Na2MnO2 in P-3m1 / TASK / DOS within ~0.2 eV of EF 0.385 states/eV per atom / spin polarization near the Fermi level 82.49 % / highest spin magnetic moment among all atomic sites 4.132 Bohr magnetons
Pt2PdCu3 in P4/mmm / r²SCAN+D3(BJ) / DOS within ~0.2 eV of EF 0.826 states/eV per atom